BaScAs in P4/nmm, (101) surface, 11.9 Å film
functional: r2SCAN+SOC
calculated band gap Eg: 0.0 eV

TiGa2 in I41/amd, (001) surface, 18.1 Å film
functional: r2SCAN
avg. NN distance rNN: 2.677 Å
slab thickness d between the centres of the outermost atoms: 16.49 Å
separation of the closest pair of atoms: 2.647 Å

magnesium yttrium rhodium antimonide (MgYRh4Sb2) in R-3m, (11-20) surface plane, 6.7 Å thick layer
functional: MACE-MPA-0 (machine-learned potential)
surface energy: 1.1 J/m2

Ca3Cu4 in R-3, Ag substituting for Cu (site 1 of 3), 1 in 16
functional: r2SCAN
density of electronic states g(E) within roughly 0.4 eV on either side of the Fermi level: 0.445 states/eV per atom

silver gold antimonide (AgAu3Sb) in C2/c
functional: r2SCAN-L
density of electronic states g(E) within roughly 0.4 eV on either side of the Fermi level: 0.329 states/eV per atom

zirconium titanium nitride (ZrTi2N3) in P-3m1, C replacing N (site 2 of 4), 1 in every 24 substituted
functional: r2SCAN+D3(BJ)-ATM
remark: doubtful: it includes the strain energy of another functional's geometry
energy of substitution: 1.6 eV

Nb2GaC MAX phase, As replacing Ga, 1 in every 8 substituted
functional: r2SCAN+SOC
density of electronic states g(E) within roughly 0.4 eV on either side of the Fermi level: 0.417 states/eV per atom

Pd2GeO6, neutral vacant O site (next to 3 Pd) in a sheet, cell size N_atoms = 27
functional: LAK
remark: doubtful
valence band maximum below the vacuum level: 8.0 eV

Ba2MgS2I2 in I4/mmm
functional: PBEsol
remark: without LO-TO splitting
highest Γ-point phonon frequency: 362 cm-1

TiPt3SSe7 in Cm, neutral vacant Pt site (site 1 of 3), cell size N_atoms = 24
functional: r2SCAN+D3(BJ)
average outward movement of the atoms coordinating the defect site: -0.128 Å
largest displacement of a host atom: 0.717 Å

V-Fe compound VFe3 in Fmmm
functional: PBEsol
remark: doubtful
net magnetization: 1.3 μB per atom

Ag-Au-In compound AgAuIn4 in I422
functional: WC
remark: doubtful: it includes the strain energy of another functional's geometry
mixing energy relative to AgIn2 and AuIn2 in the I4/mcm structure: -6.137 meV/atom

BaCoS2O8 in C2/m, neutral vacant O site (site 3 of 3), cell size N_atoms = 36
functional: PBEsol
net spin magnetisation per cell: 9 μB
largest atomic spin magnetic moment: 2.571 μB

Ti-Ta-Ru compound Ti4TaRu in C2/m
functional: r2SCAN-L
remark: doubtful: it includes the strain energy of another functional's geometry
E_form: -0.2 eV/atom

ZrSnTe4, sheet
functional: r2SCAN+rVV10
work function Φ: 5.5 eV

Al3B5N5P3 in Cm, 2D form, 1-layer
functional: HSE06+D3(BJ)
calculated band gap Eg: 1.6 eV

ordered PbS0.4Se0.4Te0.2 in Cm, Sn replacing Pb (next to 3 S and 3 Se), 1 in every 15 substituted
functional: MACE-MPA-0 (machine-learned potential)
energy of substitution: 0.3 eV

Co-Fe compound CoFe in Pm-3m
functional: PBEsol
density of electronic states g(E) within roughly 0.2 eV on either side of the Fermi level: 0.819 states/eV per atom
mean Fermi velocity ⟨vF⟩: 3.235 10⁵ m/s
spin polarization near the Fermi level: -67.12 %
largest atomic spin magnetic moment: 2.683 μB
magnetocrystalline anisotropy K per atom (K > 0 for an easy axis): 0.000 meV/atom
magneto-crystalline anisotropy energy (MAE) per volume (positive values favour an easy axis): 0.000 MJ/m³
measured: ordered moment = 3 μB (CuZn type, for Fe, ordered state); Fe0.5Co0.5 (alloy): magnetic anisotropy constant = -0.0068 MJ/m³ (293 K, K1)

Cd3Hg3SeTe5 in P1, neutral vacant Cd site (site 3 of 3), cell size N_atoms = 24
functional: PBEsol+D3
calculated electronic gap between occupied and empty levels: 0.000 eV

Hf3TiSe6Te2 in P2/m, I substituting for Te, 1 in 4
functional: LDA
density of electronic states g(E) within roughly 0.4 eV on either side of the Fermi level: 0.378 states/eV per atom

LiB6C in Amm2
functional: r2SCAN
B0: 204 GPa

magnesium beryllium telluride (MgBe2Te3) in Cc
functional: DD-RSH-CAM
calculated largest spacing between adjacent energy levels near the Fermi level: 3.065 eV
calculated electronic gap between occupied and empty levels: 3.065 eV

Pt-Pd-Cu compound PtPd4Cu3 in Pmma, neutral Pd-on-Pt antisite, cell size N_atoms = 32
functional: LDA
density of electronic states g(E) within roughly 0.4 eV on either side of the Fermi level: 0.940 states/eV per atom

lithium magnesium manganese fluoride (Li2MgMnF6) in R3, Pt replacing Li (site 1 of 2), 1 in every 8 substituted
functional: r2SCAN
energy of substitution: 8.5 eV